NbSi2 (space group P6_222, no. 180), 0.2 at.% excess Nb
functional: PBEsol + transition-state theory with r2SCAN vibrations
remark: the same calculation in r2SCAN missed its lab check on diffusion in compounds; a lower path may exist
diffusion activation energy Q of Nb in the c direction at 300 °C (net atomic transport, not tracer): 1.61 eV
log10 D_Nb (cm²/s) at 100 °C, ∥ c, net transport, not tracer: -27.5
log10 D_Nb (cm²/s) at 300 °C, ∥ c, net transport, not tracer: -19.8
log10 D_Nb (cm²/s) at 400 °C, ∥ c, net transport, not tracer: -17.8

Al3Nb (space group I4/mmm, no. 139), 0.2 at.% excess Nb, D022 structure
functional: RPBE + transition-state theory with r2SCAN vibrations
remark: the same calculation in r2SCAN missed its lab check on diffusion in compounds; leaves out a mechanism that could be faster; a lower path may exist
diffusion activation energy Q of Nb in the c direction at 300 °C (net atomic transport, not tracer): 2.53 eV
log10 D_Nb (cm²/s) at 100 °C, ∥ c, net transport, not tracer: -37.9
log10 D_Nb (cm²/s) at 300 °C, ∥ c, net transport, not tracer: -26.0
log10 D_Nb (cm²/s) at 400 °C, ∥ c, net transport, not tracer: -22.7